r2SCAN+D3(BJ) gives Sn3S4Te2 in No. 156 (on the lattice of Zr3S4Te2) an average nearest-neighbor distance of 2.664 angstrom and a mean first-shell distance ⟨R⟩ for the Sn site of 2.603 angstrom.
DFT-r2SCAN predicts that ordered YNi4Si0.5Ge0.5 in No. 71 (+2% biaxial strain in the (001) plane, other dimensions held) has an average nearest-neighbor distance of 2.453 angstrom, a minimum distance from Ni to its nearest neighbors of 2.378 angstrom and a longest Ni–neighbour distance in the first coordination sphere of 2.951 angstrom.
DFT-r2SCAN predicts that Ta5Cr4 in No. 139 (on the lattice of Ta5W4) has an average nearest-neighbor distance of 2.733 angstrom and an average of the 8 shortest interatomic distances from the Cr site of 2.752 angstrom.
r2SCAN+D3(BJ) gives 1T-NbSe2 (+1.5% shear strain between [0001] and [11-20]) an average nearest-neighbor distance of 2.596 angstrom, a minimum distance from Nb to its nearest neighbors of 2.596 angstrom and a longest Nb–neighbour distance in the first coordination sphere of 2.599 angstrom.
DFT-PBEsol gives ordered In0.2Ga0.4Al0.4P in No. 119 (-4.5% biaxial strain in the (001) plane, other dimensions held) an average nearest-neighbor distance of 2.311 angstrom, a minimum distance from Al to its nearest neighbors of 2.305 angstrom and a longest Al–neighbour distance in the first coordination sphere of 2.306 angstrom.
DFT-PBEsol predicts that Li2CN2 in I4/mmm (+1% biaxial strain in the (001) plane, other dimensions held) has an average nearest-neighbor distance of 1.570 angstrom, a minimum distance from N to its nearest neighbors of 1.236 angstrom and a longest N–neighbour distance in the first coordination sphere of 1.236 angstrom.
DFT-HSE06 gives RbCaH3 in No. 221 (+2.4% biaxial strain in the (001) plane, other dimensions held) an average nearest-neighbor distance of 2.482 angstrom, a minimum distance from Rb to its nearest neighbors of 3.242 angstrom and a longest Rb–neighbour distance in the first coordination sphere of 3.280 angstrom.
DFT-r2SCAN gives Zr3CO in R-3 (on the lattice of Zr3NO) an average nearest-neighbor distance of 2.254 angstrom and an average of the 6 shortest interatomic distances from the C site of 2.270 angstrom.
DFT-r2SCAN gives BaRh3Pb2 in P6/mmm (on the lattice of BaRh3Sn2) an average nearest-neighbor distance of 2.790 angstrom and an average of the 6 shortest interatomic distances from the Pb site of 2.647 angstrom.
DFT-PBEsol gives Na2LaInSe4 in No. 10 (on the lattice of Na2LaBiSe4) an average nearest-neighbor distance of 2.920 angstrom and an average of the 6 shortest interatomic distances from the In site of 2.851 angstrom.
DFT-HSE06 gives RbMg4Sb3 in No. 123 (+1% uniaxial strain along [001], other dimensions held) an average nearest-neighbor distance of 2.996 angstrom, a minimum distance from Sb to its nearest neighbors of 2.820 angstrom and a longest Sb–neighbour distance in the first coordination sphere of 2.986 angstrom.
DFT-r2SCAN predicts that Ru5Rh3 in No. 229 (on the lattice of Ru5Co3) has an average nearest-neighbor distance of 2.596 angstrom and an average of the 8 shortest interatomic distances from the Rh site of 2.596 angstrom.